1. HfTi2SnC4 (hafnium titanium tin carbide) [P3m1, No. 156]: PBEsol elastic stiffness constant C33 166.5 GPa, elastic stiffness constant C44 58.42 GPa, Poisson's ratio ν_H in the Hill approximation 0.351, longitudinal sound velocity v_l (polycrystalline) 5.830 km s⁻¹, speed of sound (shear waves, polycrystal) 2.796 km s⁻¹, Debye temperature derived from elastic moduli 388.0 K
2. YZr2Al6 [P6/mmm]: HSE06 elastic stiffness constant C33 170.3 GPa, elastic stiffness constant C44 92.96 GPa, Poisson's ratio ν_H in the Hill approximation 0.188, longitudinal sound velocity v_l (polycrystalline) 7.028 km s⁻¹, speed of sound (shear waves, polycrystal) 4.358 km s⁻¹, Debye temperature derived from elastic moduli 538.7 K